PbAlO3 in Pm-3m, cubic | MACE-MPA-0 (machine-learned potential) | polycrystalline longitudinal sound velocity: 5.154 km/s | polycrystalline transverse sound velocity: 2.782 km/s | Debye temperature derived from elastic moduli: 411.7 K
IrRhZnAl in F-43m, cubic | PET-OMAD-S (machine-learned potential) | polycrystalline longitudinal sound velocity: 5.306 km/s | polycrystalline transverse sound velocity: 2.871 km/s | Debye temperature derived from elastic moduli: 403.4 K
Co3NiCu3 in Imm2, orthorhombic | DFT-r2SCAN | polycrystalline longitudinal sound velocity: 5.647 km/s | polycrystalline transverse sound velocity: 2.903 km/s | Debye temperature derived from elastic moduli: 434.8 K
ZrCo2Al in Pm-3m, cubic | MACE-MPA-0 (machine-learned potential) | polycrystalline longitudinal sound velocity: 5.666 km/s | polycrystalline transverse sound velocity: 2.713 km/s | Debye temperature derived from elastic moduli: 377.3 K
NiAlP in F-43m | MACE-MPA-0 (machine-learned potential) | polycrystalline longitudinal sound velocity: 5.991 km/s | polycrystalline transverse sound velocity: 2.353 km/s | Debye temperature derived from elastic moduli: 331.4 K
Sr3Au2Sn2Pb2 in Cm, monoclinic | DFT-PBEsol | polycrystalline longitudinal sound velocity: 2.974 km/s | polycrystalline transverse sound velocity: 1.602 km/s | Debye temperature derived from elastic moduli: 173.9 K
GaSi2GeC3N in Pm, monoclinic | DFT-r2SCAN | polycrystalline longitudinal sound velocity: 9.578 km/s | polycrystalline transverse sound velocity: 5.946 km/s | Debye temperature derived from elastic moduli: 879.9 K
V2TiMoO8 in Immm, orthorhombic | DFT-PBEsol | polycrystalline longitudinal sound velocity: 8.712 km/s | polycrystalline transverse sound velocity: 4.637 km/s | Debye temperature derived from elastic moduli: 711.4 K
rock-salt PbSe in Fm-3m, cubic | DFT-PBEsol | polycrystalline longitudinal sound velocity: 3.348 km/s | polycrystalline transverse sound velocity: 1.894 km/s | Debye temperature derived from elastic moduli: 205.5 K; vs measured: longitudinal speed of sound = 3220 m/s (NaCl type), transverse speed of sound = 1760 m/s (NaCl type), Debye temperature = 138 K (cubic, single crystal)
Ir6Al2B in Fm-3m, cubic | PET-OMAD-S (machine-learned potential) | polycrystalline longitudinal sound velocity: 4.985 km/s | polycrystalline transverse sound velocity: 2.514 km/s | Debye temperature derived from elastic moduli: 353.2 K
Ti10Zn8AlGa in I4/mmm | DFT-PBEsol | polycrystalline longitudinal sound velocity: 5.537 km/s | polycrystalline transverse sound velocity: 2.806 km/s | Debye temperature derived from elastic moduli: 380.4 K
LiLuSeS in P1 | DFT-PBEsol | polycrystalline longitudinal sound velocity: 3.950 km/s | polycrystalline transverse sound velocity: 2.334 km/s | Debye temperature derived from elastic moduli: 283.5 K
ordered LiAl0.5Ga0.5Se0.5Te1.5 in P1, triclinic | DFT-r2SCAN | polycrystalline longitudinal sound velocity: 3.560 km/s | polycrystalline transverse sound velocity: 1.929 km/s | Debye temperature derived from elastic moduli: 210.3 K
Mg4Zn4SeTe7 in Pmm2 | DFT-PBEsol | polycrystalline longitudinal sound velocity: 3.754 km/s | polycrystalline transverse sound velocity: 1.882 km/s | Debye temperature derived from elastic moduli: 202.8 K
HfNi2Ru4Zn in Amm2, orthorhombic | DFT-PBEsol | polycrystalline longitudinal sound velocity: 5.330 km/s | polycrystalline transverse sound velocity: 2.615 km/s | Debye temperature derived from elastic moduli: 367.5 K
Mn2Co3Si in Cmmm | DFT-r2SCAN | polycrystalline longitudinal sound velocity: 6.922 km/s | polycrystalline transverse sound velocity: 3.975 km/s | Debye temperature derived from elastic moduli: 588.4 K
ordered Ta0.5Nb0.5Ni in Imma, orthorhombic | DFT-HSE06 | polycrystalline longitudinal sound velocity: 5.440 km/s | polycrystalline transverse sound velocity: 2.776 km/s | Debye temperature derived from elastic moduli: 381.8 K
Sc4AsP2Se in P4/mmm, tetragonal | DFT-PBEsol | polycrystalline longitudinal sound velocity: 6.550 km/s | polycrystalline transverse sound velocity: 3.868 km/s | Debye temperature derived from elastic moduli: 479.5 K
Mn2FeGe in F-43m, cubic | PET-OMat-S (machine-learned potential) | polycrystalline longitudinal sound velocity: 6.435 km/s | polycrystalline transverse sound velocity: 3.508 km/s | Debye temperature derived from elastic moduli: 514.4 K
ordered NpAs0.75P0.25 in Im-3m, cubic | DFT-PBEsol | polycrystalline longitudinal sound velocity: 3.495 km/s | polycrystalline transverse sound velocity: 1.577 km/s | Debye temperature derived from elastic moduli: 195.9 K
InGa5Al2N2P6 in Cm | PET-OMAD-S (machine-learned potential) | polycrystalline longitudinal sound velocity: 5.923 km/s | polycrystalline transverse sound velocity: 3.188 km/s | Debye temperature derived from elastic moduli: 400.5 K
GaAl2As3 in Pmn2_1, orthorhombic | DFT-PBEsol | polycrystalline longitudinal sound velocity: 5.468 km/s | polycrystalline transverse sound velocity: 3.092 km/s | Debye temperature derived from elastic moduli: 360.1 K
Ag3ZnIn8 in Pm-3m | PET-OMat-S (machine-learned potential) | polycrystalline longitudinal sound velocity: 2.756 km/s | polycrystalline transverse sound velocity: 1.296 km/s | Debye temperature derived from elastic moduli: 148.5 K
Al2InB3P3Sb3 in P31m, trigonal | DFT-r2SCAN | polycrystalline longitudinal sound velocity: 6.082 km/s | polycrystalline transverse sound velocity: 3.636 km/s | Debye temperature derived from elastic moduli: 439.5 K